Simulation summary

bond-breaking step CH₃OH* → CH₃O* + hydrogen adatom on ruthenium (0001) with a preadsorbed CH₃ density of 5.9 nm⁻², surface cell area 1.02 nm²; RPBE//rev-vdW-DF2 (remark: the reactant is unbound in this method, so this means little); activation barrier from the adsorbed reactant: 0.55 eV
the reaction CH3NC(CH3)NCH* → CH3CNCH* + CH3N* on Co/Si-terminated CoSi2(110); r2SCAN+rVV10//rev-vdW-DF2 (remark: the same calculation in rev-vdW-DF2 missed its lab check); activation barrier from the adsorbed reactant: 0.81 eV
loss of one H atom from adsorbed CH₃CH₂CH₂CH₃ to the Ir(100) surface, leaving CH₃CH₂CH₂CH₂* and H*; rev-vdW-DF2 (remark: this method missed its lab check); activation barrier from the adsorbed reactant: 0.41 eV; energy of the transition state relative to the gas-phase reactant: -0.16 eV
*SiBrCH₃ decomposition to *CH₃ + *SiBr over the Si-terminated (021) facet of ZrSi₂ (lattice constants c < a < b); r2SCAN+rVV10//rev-vdW-DF2 (remark: the same calculation in rev-vdW-DF2 missed its lab check); activation barrier from the adsorbed reactant: 1.46 eV
the reaction CH3NCH2* → CH3NCH* + H* on Al-terminated Ni2Al3(10-11); r2SCAN+rVV10//rev-vdW-DF2 (remark: the same calculation in rev-vdW-DF2 missed its lab check); activation barrier from the adsorbed reactant: 0.71 eV; energy of the transition state relative to the gas-phase reactant: -1.97 eV
elementary step Al(N(CH₃)₂)Br₂* → AlBr₂* + N(CH₃)₂* on Al-terminated D0_23 ZrAl₃(110); optB88-vdW//rev-vdW-DF2 (remark: the same calculation in rev-vdW-DF2 missed its lab check); activation barrier from the adsorbed reactant: 0.80 eV; energy of the transition state relative to the gas-phase reactant: -1.96 eV
the reaction CO2* → CO* + O* on Rh(100); rev-vdW-DF2 (remark: this method missed its lab check); activation barrier from the adsorbed reactant: 0.27 eV; energy of the transition state relative to the gas-phase reactant: -0.17 eV
reaction Al(N(CH3)2)Cl2* → Al(N(CH3)2)Cl* + Cl* on Al/Cu-terminated θ-CuAl2(101); rev-vdW-DF2 (remark: this method missed its lab check); activation barrier from the adsorbed reactant: 0.42 eV; energy of the transition state relative to the gas-phase reactant: -1.70 eV
elementary step CH₃CH₂I* → C₂H₅* + I* on F-covered Mo(110) with 10.7 preadsorbed F atoms per nm², surface cell area 1.12 nm²; rev-vdW-DF2 (remark: this method missed its lab check on clean surfaces' barriers; the layer has a lower arrangement that the search missed; the layer rearranges into a higher form than its reference, and a lower one may exist; further bonds break past the saddle); activation barrier from the adsorbed reactant: 0.22 eV; energy of the transition state less that on the clean surface, both relative to the gas: 0.38 eV
reaction Mo((CH3)3CN)2(N(CH3)2)2* → Mo((CH3)3CN)2(CH3NCH2)(N(CH3)2)* + H* on Si-terminated tetragonal MoSi2(112) precovered with 4.8 H per nm², surface cell area 1.65 nm²; r2SCAN+rVV10//rev-vdW-DF2 (remark: the same calculation in rev-vdW-DF2 missed its lab check on clean surfaces' barriers; the barrier may be far too high, as the path may not begin at the reactant's lowest pose; the surface itself rearranges; the layer rearranges into a higher form than its reference, and a lower one may exist); activation barrier from the adsorbed reactant: 1.07 eV; energy of the transition state relative to the gas-phase reactant: -2.18 eV; energy of the transition state less that on the clean surface, both relative to the gas: -0.19 eV
the reaction CH2NH2* → CH2* + NH2* on Pt(111); optB88-vdW//rev-vdW-DF2 (remark: the same calculation in rev-vdW-DF2 missed its lab check); activation barrier from the adsorbed reactant: 1.89 eV
surface dissociation step CH₃C(CH)C(CH₂)CH₃* + * → CH₃C(CH)C(CH)CH₃* + H* on Al/Ru-terminated RuAl(110); RPBE//rev-vdW-DF2; activation barrier from the adsorbed reactant: 0.49 eV
adsorbed Al(CH₃)Cl₂ splitting into adsorbed AlCl₂ and CH₃ on the η2-CuAl(001) slab (Al/Cu-terminated, axes b < c < a); optB88-vdW//rev-vdW-DF2 (remark: the same calculation in rev-vdW-DF2 missed its lab check); activation barrier from the adsorbed reactant: 0.65 eV; energy of the transition state relative to the gas-phase reactant: -1.47 eV
dissociation of adsorbed Ta(NH₂)(HI)I₄ to adsorbed Ta(NH₂)I₄ and HI on N-terminated ε-TaN(101̄1); optB88-vdW//rev-vdW-DF2 (remark: the same calculation in rev-vdW-DF2 missed its lab check; further bonds break past the saddle); activation barrier from the adsorbed reactant: 0.26 eV
cleavage of SiH₂Cl₂* into SiHCl₂* + H* on a Mo₃Si(110) slab terminated by Si and pre-covered by 3.0 CO per nm², surface cell area 1.35 nm²; r2SCAN+rVV10//rev-vdW-DF2 (remark: the same calculation in rev-vdW-DF2 missed its lab check on clean surfaces' barriers; an adsorbed state may be short-lived; it may split as it lands; the top lies below the separated reactants or products); activation barrier from the adsorbed reactant: 0.14 eV
the reaction Rh(Cp)* → Rh(cyclo[CCHCHCHCH])* + H* on Al/Rh-terminated RhAl(110) precovered with 3.0 Cl per nm², 1.01 nm² cell; rev-vdW-DF2 (remark: this method missed its lab check on clean surfaces' barriers); activation barrier from the adsorbed reactant: 1.37 eV; reverse activation barrier from the separately adsorbed products: 1.02 eV
reaction Al(Me-amd)(CH3)2* → Al(Me-amd)(CH3)* + CH3* on Al-terminated NiAl(100), Me-amd: N,N'-dimethylacetamidinate; RPBE//rev-vdW-DF2 (remark: close to its periodic image, so may depend on the cell's size); activation barrier from the adsorbed reactant: 0.54 eV; energy of the transition state relative to the gas-phase reactant: -0.50 eV
surface reaction ScI₃(ads) → ScI₂(ads) + I(ads) on Al/Sc-terminated Al₃Sc(111) initially covered with CH₃ at 8.6 per nm², surface cell area 1.16 nm²; RPBE//rev-vdW-DF2; activation barrier from the adsorbed reactant: 2.25 eV; energy of the transition state relative to the gas-phase reactant: 1.77 eV